Task: estimate the r2SCAN result for N on O's site in HfO2 in Pca21 (on the O site with 4 Hf neighbours at a mean 2.18 Å, net spin 1 μB at charge 0 and 0 μB at charge -1, in a metastable form at charge 0) (remark: such energies were too low in their lab check).
Answer: vertical emission energy for radiative capture of an electron by the defect in charge state 0 2.83 eV and vertical absorption energy for exciting a valence band electron to the defect at charge 0 2.10 eV

Q: What does HSE06 give for the magnesium-hydrogen pair (Mg$_{\mathrm{Si}}$–H$_{\mathrm{i}}$) in 4H-silicon carbide (at a cubic (k) Si lattice site, total spin moment 1 μB in the 0 charge state and 0 μB in the -1 charge state) (remark: such energies were too low in their lab check)?
A: The vertical emission energy for radiative capture of an electron by the defect in charge state 0 is 2.13 eV, the vertical optical transition energy for electron ionization at q = -1 is 2.78 eV, the vertical photoluminescence energy for hole capture at charge -1 is 0.36 eV and the vertical absorption energy for exciting a valence band electron to the defect at charge 0 is 1.01 eV.

Q: What does r2SCAN give for gold replacing hafnium (Au$_{\mathrm{Hf}}$) in ordered Hf$_{0.5}$Zr$_{0.5}$O$_{2}$ in #7 (spin magnetic moments of 0 and 1 μB in charge states +1 and 0, respectively) (remark: such energies were too low in their lab check)?
A: The vertical emission energy for radiative capture of an electron by the defect in charge state +1 is 2.36 eV.

Task: estimate the DD-r2SCAN result for an oxygen interstitial (O$_{\mathrm{i}}$) in m-zirconia (spin magnetic moments of 0 and 1 μB in charge states +2 and +1, respectively) (remark: a lower electronic state was found; one charge is never the lowest (negative U); such values missed their lab check).
Answer: vertical emission energy for radiative capture of an electron by the defect in charge state +2 0.77 eV